[PBEsol (partly with r2SCAN force constants) + T-matrix] 3C-silicon carbide, antimony replacing carbon, charge +1 (remark: not checked against measurements; the defect's scattering is probably a little low; a charged defect's resonance can depend on the cell's size): lowest resonant phonon-scattering frequency (sharp or broad, from the scattering phase shifts) = 3.8 THz
[r2SCAN + T-matrix] boron nitride [F-43m, cubic], aluminum interstitial, charge +1 (remark: not checked against measurements; the defect's scattering is probably a little low; a charged defect's resonance can depend on the cell's size): lowest resonant phonon-scattering frequency (sharp or broad, from the scattering phase shifts) = 5.8 THz
[PBEsol (partly with r2SCAN force constants) + T-matrix] indium gallium zinc oxide [R3m, rhombohedral], arsenic interstitial, ordered model, charge +3 (remark: not checked against measurements; the defect's scattering is probably a little low; a charged defect's resonance can depend on the cell's size; the real, disordered material conducts heat much less well; rough, as an atom is too loosely held to be harmonic): lowest resonant phonon-scattering frequency (sharp or broad, from the scattering phase shifts) = 0.72 THz
[HSE06 (partly with r2SCAN force constants) + T-matrix] sapphire (alumina), magnesium interstitial, charge +2 (remark: not checked against measurements; the defect's scattering is probably a little low; a charged defect's resonance can depend on the cell's size): lowest resonant phonon-scattering frequency (sharp or broad, from the scattering phase shifts) = 7.3 THz
[PBEsol (partly with r2SCAN force constants) + T-matrix] bixbyite indium oxide [Ia-3, cubic], boron replacing indium, C2-symmetric In site, charge +2, B relaxed off the site (remark: not checked against measurements; the defect's scattering is probably a little low; a charged defect's resonance can depend on the cell's size): lowest resonant phonon-scattering frequency (sharp or broad, from the scattering phase shifts) = 2.7 THz
[r2SCAN + T-matrix] wurtzite beryllium oxide [P63mc, hexagonal], sulfur replacing oxygen, neutral (remark: not checked against measurements): lowest resonant phonon-scattering frequency (sharp or broad, from the scattering phase shifts) = 9.0 THz